Computed values

In₂HfN₃ (P3̄m1) / PET-OMat-S (machine-learned potential) / wavenumber of the lowest-lying optical phonon at the Brillouin zone centre (negative if imaginary) -268.5 cm-1
ordered CdS₀.₆Te₀.₄ (I4̄m2) / HSE06 hybrid DFT / wavenumber of the lowest-lying optical phonon at the Brillouin zone centre (negative if imaginary) 30.87 cm-1
Li2BaTiO4 (I-42m) / r2SCAN meta-GGA / wavenumber of the lowest-lying optical phonon at the Brillouin zone centre (negative if imaginary) 140.5 cm-1
SrZnInAl₂ (Imm2) / PET-OMAD-S (machine-learned potential) / wavenumber of the lowest-lying optical phonon at the Brillouin zone centre (negative if imaginary) 77.68 cm-1